Computed values

Calculations on AlBr adsorbed on Al-terminated D023-ZrAl3(110) with RPBE//rev-vdW-DF2 (remark: the same calculation in rev-vdW-DF2 missed its lab check; some starts fell apart, so it may be short-lived) yield an E_ads (negative if bound) of -1.64 eV and a formation energy w.r.t. Al(s) + HBr(g) + H2(g) of -1.33 eV.
Calculations on the band of the antisymmetric stretch of H bonded to Ru and Si (one mode per cell) at the reacting site after the step Si-H* + Ru(EtCp)(dmpd) → Si-Ru(EtCp)* + Hdmpd (dmpd = 2,4-dimethylpentadienyl) on H-saturated Si(100)-2×1 (two H per dimer, one on each Si) (lateral cell size 1.2 nm²) with PBEsol (remark: not checked against measurements; the product may have lower forms) yield an absolute IR intensity A per cell (E-field perpendicular to the surface) of 4.5 km/mol.
Calculations on an O vacancy with added N near the interface of amorphous SiO2 on amorphous InGaZnO4 (3.1 Å into the amorphous InGaZnO4 from interface 2) with HSE06 (remark: one site in one model; the glass itself may hold the carrier; the passivant doesn't stay bonded at the defect; includes a wider rearrangement of the stack; an unsure charge correction; its depth differs with its charge; this method missed its lab check) yield a (+5/0) charge transition level above the a-InGaZnO4 VBM of 1.94 eV and a (+5/-1) charge transition level above the a-InGaZnO4 VBM of 1.93 eV.
With LAK on r2SCAN geometries, we obtain for an O vacancy (charge +1) in amorphous oxide of In and Ga in the atomic ratio 2:1 (remark: not checked against measurements; a learned potential made the glass; such forms are almost never the stable ones; most sites may ionize in a larger cell; some sites aren't minima in HSE06; some sites ionize in HSE06) a second-moment width √M2 of the whole EPR spectrum from In, Ga and H hyperfine couplings (mean value for 17 sites) of 199.3 mT, a total In, Ga and H hyperfine broadening of the ESR signal (1σ), lowest of 17 sites of 66.5 mT, a greatest overall electron spin resonance rms line width due to In, Ga and H hyperfine structure among 17 sites of 437.5 mT and a standard deviation (1σ) across 17 sites of the overall rms ESR linewidth from In, Ga and H hyperfine coupling of 110.0 mT.
With HSE06, we obtain for silver substituting for germanium (Ag_Ge) in tetragonal GeO2 (charge 0, spin 1/2, about D2h symmetry, nucleus: Ge with 6 O at 1.86 to 1.92 Å, 2.92 Å from the atom with the most spin, mean of 2 alike) (remark: the isotropic part lacks core polarization) an isotropic ⁷³Ge hyperfine constant of 2.17 MHz and an anisotropic ⁷³Ge hyperfine coupling constant b (A∥ = a + 2b) of -0.06 MHz.
Calculations on a C atom (in C4H11O3Si; bonded to 2 H, O and C; one of 2 alike) of the adsorbed product of the step O-Si(OEt)3* + H2O → O-Si(OH)(OEt)2* + EtOH (earlier: Si(OEt)4 binds at O-H and loses OEt as EtOH) on hydroxylated monoclinic HfO2(-111), with 2.3 terminal OH and 2.3 bridging OH per nm² (coverage 0.76 per nm²) with r2SCAN ΔSCF on r2SCAN+rVV10 geometries (remark: its lab check passed, but had no case like this; the product may have lower forms) yield a C 1s BE (vs. E_vac of the adsorbate-free surface, one-point calibration to experiment) of 291.22 eV.
Calculations on Ga-doped, O-deficient tetragonal ZrO2 (P42/nmc) with Ga on 12.5% of cation sites and compensating vacancies on 3.12% of O sites (εxx = εyy = +2% referred to the polar phase's (111) plane, this phase's own lowest-energy orientation, one SQS realization, Zr28Ga4O62) with HSE06 on r2SCAN+rVV10 geometries (remark: the same calculation in r2SCAN+rVV10 missed its lab check; the polar phase is strongly distorted; the tetragonal cell is distorted, and is tetragonal only on average) yield a film energy relative to the polar orthorhombic phase (Pca2_1) film of -24.8 meV per formula unit.
With r2SCAN on HSE06 geometries, we obtain for the gallium–calcium complex (Ga_Al–Ca_Al) in alpha-Al2O3 (No. 167) (charge 0, spin 1/2, about C1 symmetry, nucleus: Ca with 6 O at 2.08 to 2.32 Å, part of the defect, 4.13 Å from the atom with the most spin) (remark: the isotropic part lacks core polarization) an A_iso(⁴³Ca) of -7.05 MHz and an anisotropic ⁴³Ca hyperfine constant b (A∥ = a + 2b) of -3.39 MHz.
Calculations on an O atom (neighbours Ga at 1.99 Å (which has 5 O), Zn at 1.99 Å (4 O), Ga at 2.02 Å (5 O), Zn at 2.13 Å (4 O)) in amorphous oxide of Ga and Zn in the atomic ratio 2:1 (pristine structure from quench run 4, 1 eV line broadening, absolute energy scale set by the measured peak of ZnO) with LAK with a full core hole on r2SCAN geometries (remark: not checked against measurements; a learned potential made the glass) yield a σ_peak (O K-edge absorption, 1st of 2 peaks) of 1.50 Mb and a σ_abs at O K-edge peak 2 of 2 of 0.60 Mb.
Calculations on tungsten on Ru sites in the RuAl(110) / Ta-terminated WC-type TaN(0001) coincidence interface (interfacial solute density of one atom per 1.51 nm², 6:10 surface cells in coincidence at 24.7°, TaN side strained by 1.6% and -0.5%) with r2SCAN (remark: not checked against measurements; an idealized interface, with no sites tried inside the TaN) yield an E_seg,min (from a substitutional site in bulk RuAl, negative if bound) of 0.03 eV.
Calculations on one He atom in amorphous phase of WO3 (bottleneck of one cell, d(center–nearest atom) = 3.65 Å in the unperturbed host, guest–host d_min = 3.64 Å for He···O) with transition-state theory on r2SCAN+rVV10 (remark: not checked against measurements; a learned potential made the glass; its cells are open ones, with large voids; may be far too high, as there is hardly a barrier; the top is approximate, as no saddle converged; uncertain by an order of magnitude or more; a real film may be far more permeable) yield a decimal logarithm of the permeability P (mol m⁻¹ s⁻¹ Pa⁻¹) of that simulation cell in the dilute-gas limit at 25 °C of -11.9, a decimal logarithm of the permeability P (mol m⁻¹ s⁻¹ Pa⁻¹) of that simulation cell in the dilute-gas limit at 200 °C of -11.8 and a decimal logarithm of the permeability P (mol m⁻¹ s⁻¹ Pa⁻¹) of that simulation cell in the dilute-gas limit at 400 °C of -11.8.
Calculations on B on Al's site next to Si on Al's site in wurtzite AlN (P63mc) (charge 0, spin 1/2, about C1 symmetry, nucleus: N with 1 B at 1.59 Å and 3 Al at 1.90 to 1.92 Å, 1.59 Å from the atom with the most spin) with DD-PBE0 on HSE06 geometries yield an a_iso(¹⁴N) of 14.0 MHz, an axial part b of the ¹⁴N hyperfine interaction (A∥ = a_iso + 2b) of 1.98 MHz, an e²Qq/h (¹⁴N) of 1.41 MHz and a Voronoi atomic spin population ρ of 0.046 electrons.
Calculations on the 6-cation-layer rutile (P42/mnm) TiO2(110) slab in vacuum (dopants in the second cation layer: 2 La for Ti and 1 O vacancy in a bare 2×1 cell of 38 Å²) with one-shot HSE06 on r2SCAN+rVV10 orbitals and geometries (remark: the same calculation in r2SCAN+rVV10 missed its lab check) yield a ΔE_seg referenced to the film's central layers (negative if exothermic) of -0.047 eV per La.
Calculations on Mn interstitial in a-Si3N4 (EF = E_CBM − Eg/2) with DD-PBE0 on r2SCAN geometries (remark: not checked against measurements; a learned potential made the glass; no lower charge was tried; the guest binds to a flaw of the glass in some cells; this method may prefer other sites) yield a thermodynamically stable charge state of 0.00 e.
With DD-PBE0 on HSE06 geometries, we obtain for Tc on In's site in bixbyite In2O3 (Ia-3) (charge +3, spin 1/2, on the In site with 6 O at a mean 2.19 Å, about C2 symmetry, nucleus: O with 1 Tc at 1.78 Å and 1 In at 2.40 Å, 1.78 Å from the atom with the most spin, mean of 2 alike) (remark: the sign means little, as η is near 1) an electric quadrupole interaction constant eQV_zz/h of O-17 of -3.43 MHz.
Calculations on the reaction O-Mn(iPr-amd)* + HCOOH → O-Mn(O2CH)* + HiPr-amd (co-reactant's ligand exchange; following O-H* + Mn(iPr-amd)2 → O-Mn(iPr-amd)* + HiPr-amd; the grafted Mn is bonded to one O and one OH of the surface; iPr-amd = N,N'-diisopropylacetamidinato) on α-cristobalite SiO2(101) surface with a single-silanol density of 4.9 nm⁻² (1.63 nm² slab cell) with ωB97M-V//r2SCAN+rVV10 (remark: r2SCAN+rVV10 missed its lab check on barriers; no saddle was found; the barrier from the intact adsorbed state is unknown) yield an overall activation energy, largest rise from any state to a later one, with desorption included of 1.66 eV.
Calculations on an O atom (bonded to 3 In at 2.05 to 2.10 Å) in amorphous oxide of In and Ga in the atomic ratio 3:1 (non-defective cell, melt-quench realization 7) with HSE06 on r2SCAN geometries (remark: such values missed their lab check; a learned potential made the glass) yield a ¹⁷O quadrupole coupling constant (C_Q) of 4.74 MHz.
Calculations on the polar o-phase of Hf0.5Zr0.5O2 (Pca2₁) (+2% biaxially strained (101) film, disorder represented by a single Hf16Zr16O64 SQS, concerted polarization flip along the tetragonal pathway) with HSE06 on r2SCAN+rVV10 geometries (remark: not checked against measurements; the tetragonal structure is distorted) yield an activation barrier for ferroelectric switching of 42.3 meV per formula unit.
Calculations on interstitial cobalt (Co_i) diffusion in RhSi (No. 62) (short axis b, intermediate axis a, long axis c) with RPBE on r2SCAN geometries (remark: not checked against measurements) yield a diffusion barrier along [010] of 1.63 eV, an activation energy for migration within the (100) plane of 2.33 eV, an Em (3D) of 2.33 eV and a dissolution energy of Co at the rate-limiting saddle point (reference: bulk cobalt) of 3.20 eV.
With harmonic transition-state theory on rev-vdW-DF2, we obtain for the reaction SiH2Cl2* → SiHCl2* + H* on Si-terminated TaSi2(10-12) precovered with 7.9 Br per nm² (1.53 nm² cell) (remark: this method missed its lab check on clean surfaces' barriers; the surface itself rearranges; an adsorbed state may be short-lived; it may split as it lands; the layer has a lower arrangement that the search missed; the layer rearranges into a higher form than its reference, and a lower one may exist; may include a further rebuilding of the surface; the barrier may be far too high, as the top wasn't joined to the reactant; no saddle, as the path falls straight to the products) a decadic logarithm of the forward rate coefficient in s⁻¹ at 200 °C of -5.4, a decadic logarithm of the forward rate coefficient in s⁻¹ at 300 °C of -2.7 and a decadic logarithm of the forward rate coefficient in s⁻¹ at 400 °C of -0.7.
With r2SCAN + harmonic transition-state theory, we obtain for interstitial chlorine (Cl_i) diffusion in PtAl2 (No. 225) (Cl replacing Pt at rest, the Pt atom kicked out, gas reference HCl and H2 at 1 bar each, dilute, no compounds formed) (remark: not checked against measurements; the lowest interstitial has a host atom off its site, which may take a high barrier to reach; in the undisturbed crystal it would dissolve less, bind to vacancies much more strongly and perhaps move faster; an unconverged hop may be higher; reaching this path from the most stable site may cost more) a log10 permeability in atoms/(m·s) at 100 °C of -31.2, a log10 permeability in atoms/(m·s) at 400 °C of -9.3 and a log10 permeability in atoms/(m·s) at 800 °C of 0.9.
With LDA on r2SCAN+rVV10 geometries, we obtain for a short-circuited Mo(110)/wurtzite Al0.67Sc0.33N(0001)/Mo(110) capacitor (8 cation planes thick, ordered alloy with zigzag chains of the rarer cation, bcc Mo strained to fit the film, abrupt single-domain model, with 1/3 N removed for each outermost cation at its top interface) (remark: not checked against measurements; such voltages were far off in lab checks, mostly with the wrong sign) a V_built-in (top-electrode minus bottom-electrode electron barrier, zero electric displacement) of -0.31 V.
Calculations on lead substituting for magnesium (Pb_Mg) in ordered Mg0.125Zn0.875Se (No. 216) (alloy with an ordered atomic arrangement) with r2SCAN yield a number of singly occupied orbitals in the +2 charge state of 0.0, a number of singly occupied orbitals in the +1 charge state of 1, a number of singly occupied orbitals in the 0 charge state of 0.0 and a Pb local moment for q = +1 (PAW sphere) of 0.10 μ_B.
With HSE06, we obtain for the antimony–gallium complex (Sb_Sn–Ga_Sn) in tetragonal rutile SnO2 (lowest-energy configuration for each charge state) (remark: the pair may not be bound; not checked against measurements) a V_rel (q = +2, EF = VBM) of -4.2 Å^3 and a charge-state +2 relaxation volume, Fermi level pinned to the conduction band edge of 13.4 Å^3.